{"formula": "Cs2K2OAt2", "sg": "I4/mmm", "xc": "DFT (LDA)", "mean electron mass [m_e]": 0.27}
{"formula": "Mg2AsN3", "sg": "Cmc21", "xc": "DFT-PBEsol", "mean electron mass [m_e]": 0.27}
{"formula": "AlCaAsO", "sg": "P63mc", "xc": "hybrid DFT (HSE06)", "mean electron mass [m_e]": 0.30}
{"formula": "SrVNO2", "sg": "P4mm", "xc": "DFT (r2SCAN)", "remark": "doubtful", "mean electron mass [m_e]": 0.65}
{"formula": "Au2K2ICl3", "sg": "Cm", "xc": "DFT (r2SCAN)", "mean electron mass [m_e]": 0.49}
{"formula": "SrIn2P2", "sg": "R-3m", "xc": "DFT-PBEsol", "remark": "doubtful: the gap is so narrow that the bands may be inverted", "mean electron mass [m_e]": 0.05}
{"formula": "ScAl2F9 (scandium aluminum fluoride)", "sg": "P-3m1", "xc": "DFT (LDA)", "remark": "doubtful", "mean electron mass [m_e]": 3.65}
{"formula": "Zn4CdSe4Te", "sg": "Imm2", "xc": "DFT-PBEsol", "mean electron mass [m_e]": 0.08}
{"formula": "LuBiO4 (lutetium bismuth oxide)", "sg": "C2/c", "xc": "DFT (LDA)", "mean electron mass [m_e]": 0.25}
{"formula": "Li4Ba2Ca2Sb3As", "sg": "Cm", "xc": "SCAN+rVV10", "remark": "doubtful", "mean electron mass [m_e]": 0.42}
{"formula": "Sc3InAlN5 (scandium indium aluminum nitride)", "sg": "Imm2", "xc": "DFT (LDA)", "remark": "doubtful", "mean electron mass [m_e]": 0.39}
{"formula": "ZnLi2Br3Cl", "sg": "Cm", "xc": "SG4", "mean electron mass [m_e]": 0.38}
{"formula": "Mg6SeS5", "sg": "P-62m", "xc": "HLE16", "mean electron mass [m_e]": 0.26}
{"formula": "NaBiTi2O6 (sodium bismuth titanate)", "sg": "Pmm2", "xc": "TASK", "remark": "doubtful", "mean electron mass [m_e]": 1.63}
{"formula": "Sr5CaO6 (strontium calcium oxide)", "sg": "C2/m", "xc": "DFT (LDA)", "remark": "doubtful", "mean electron mass [m_e]": 0.51}
{"formula": "GaNbO4 (gallium niobate)", "sg": "I-4", "xc": "TASK", "remark": "doubtful", "mean electron mass [m_e]": 4.17}
{"formula": "CsH2As", "sg": "C2", "xc": "DFT (r2SCAN)", "mean electron mass [m_e]": 0.76}
{"formula": "KCdP (potassium cadmium phosphide)", "sg": "P4/nmm", "xc": "mBJ", "mean electron mass [m_e]": 0.32}
{"formula": "Bi3AsS2Se4", "sg": "Cm", "xc": "BEEF-vdW", "mean electron mass [m_e]": 0.24}
{"formula": "NaScS2O8", "sg": "P-3m1", "xc": "TASK", "remark": "doubtful", "mean electron mass [m_e]": 1.47}
{"formula": "Rb2Sb2STe3", "sg": "P1", "xc": "AK13", "mean electron mass [m_e]": 0.80}
{"formula": "RbKSe (rubidium potassium selenide)", "sg": "F-43m", "xc": "DFT (LDA)", "mean electron mass [m_e]": 0.30}
{"formula": "ZnPSeS2", "sg": "C2/m", "xc": "rVV10", "mean electron mass [m_e]": 0.20}
{"formula": "MgTiO3 (magnesium titanate)", "sg": "Cmc21", "xc": "SCAN+rVV10", "remark": "doubtful", "mean electron mass [m_e]": 2.11}
{"formula": "Sr4SiGeO8", "sg": "F222", "xc": "r2SCAN+D3(BJ)-ATM", "mean electron mass [m_e]": 0.42}
{"formula": "Sn2PbTe2Se", "sg": "C2", "xc": "DFT (r2SCAN)", "mean electron mass [m_e]": 0.14}
{"formula": "Sc2HgSeTe3", "sg": "P1", "xc": "DFT (r2SCAN)", "mean electron mass [m_e]": 0.42}
{"formula": "InGaAl2Sb4 (indium gallium aluminum antimonide)", "sg": "I-4", "xc": "DFT (r2SCAN)", "remark": "doubtful", "mean electron mass [m_e]": 0.16}
{"formula": "LuCuOTe", "sg": "P4/nmm", "xc": "LDA+U", "mean electron mass [m_e]": 0.93}
{"formula": "BaSrPb2O6 (barium strontium lead oxide)", "sg": "Imm2", "xc": "TPSS", "mean electron mass [m_e]": 0.44}
{"formula": "MgZnTl2F6 (magnesium zinc thallium fluoride)", "sg": "Fm-3m", "xc": "N12", "mean electron mass [m_e]": 0.50}
{"formula": "KLaSn2O6", "sg": "Imm2", "xc": "DFT-PBEsol", "mean electron mass [m_e]": 0.41}